Computed values

formula	case	functional	remark	energy of the interstitial O above the most stable state of O there [eV]
diffusion of O along the Ir(111)–β-Si3N4(0001) coincidence boundary	25:3 lattice match, 30° rotation, strains of 3.2% and 3.2% in Si3N4	r²SCAN	this method missed its lab check; an idealized interface; metastable, as the host can rebuild around the defect; some host atoms leave their sites in the lowest form	0.28